crystal  symmetry  method  result
orthorhombic SrZnSiSe4  Ama2  hybrid DFT (HSE06)  calculated smallest direct gap 3.15 eV
CsRb3NaH5  R3m  hybrid DFT (HSE06)  calculated smallest direct gap 3.54 eV
tetragonal RbAc2GaSb2O10  P4/mmm  hybrid DFT (HSE06)  calculated smallest direct gap 2.69 eV; D_calc 7.19 g/cm^3
tetragonal CsK2PdF5  P4/mbm  hybrid DFT (HSE06)  calculated smallest direct gap 4.72 eV; D_calc 3.94 g/cm^3; E_compound − E_competing phases 1 meV per atom
monoclinic metavanadic acid (VO2(OH))  Cc  hybrid DFT (HSE06)  calculated smallest direct gap 3.91 eV
tetragonal RbZn2SbTe  I4mm  hybrid DFT (HSE06)  calculated smallest direct gap 0.88 eV; D_calc 5.06 g/cm^3; E_compound − E_competing phases -2 meV per atom
CsKHfO3  Cc  hybrid DFT (HSE06)  calculated smallest direct gap 5.29 eV; calculated Eg (with SOC) 5.25 eV
tetragonal Li2CaHfO4  I-4m2  hybrid DFT (HSE06)  calculated smallest direct gap 5.76 eV; calculated Eg (with SOC) 5.57 eV
monoclinic ordered Ba0.5Sr0.5C2  C2  hybrid DFT (HSE06)  calculated smallest direct gap 3.51 eV
orthorhombic BaPtS2  Cmcm  hybrid DFT (HSE06)  calculated smallest direct gap 0.90 eV; calculated Eg (with SOC) 0.92 eV
NaTeO3  R3  hybrid DFT (HSE06)  calculated smallest direct gap 2.49 eV
Na4CaP6O18  C2/c  hybrid DFT (HSE06)  calculated smallest direct gap 7.36 eV
rhombohedral In4Ge5Se4Br2  R-3m  r2SCAN+rVV10  calculated smallest direct gap 0.79 eV
tetragonal Sr2Se2S  I4_1md  hybrid DFT (HSE06)  calculated smallest direct gap 1.22 eV
Cs2TiGe3O9  P63/m  hybrid DFT (HSE06)  calculated smallest direct gap 5.07 eV
orthorhombic RbHfF5  Cmce  hybrid DFT (HSE06)  calculated smallest direct gap 9.13 eV